First-principles data

crystal	system	theory	remark	distance of the departing oxygen atom from the attacked zirconium atom [angstrom]	r(Zr_attacked–Br_molecule) [angstrom]	distance between the Br of the molecule and the transferred H [angstrom]	distance between the leaving O and the transferred H [angstrom]
ZrO2 in the amorphous state	reaction Zr-O + HBr → Zr-Br + H-O of one molecule with one Zr-O bond, reacted state of a reactive Zr–O bond of 2.01 Å, one chosen for a low product, attacked Zr bound to 7 O, leaving O bound to 2 Zr, angle 146° to the bond	r2SCAN+rVV10	a learned potential made the glass; other bonds change too; the molecule falls apart with no barrier; the attacked bond doesn't fully break	2.16	3.03	3.69	0.97